Calculated properties

1. ordered CuIn0.5Ga0.5Se2 (I-4), +2% (001) biaxial strain, out-of-plane dimension fixed: LDA E(ε) − E(0) 8.185 meV/atom, ⟨σ_∥⟩ (tension positive) 2.758 GPa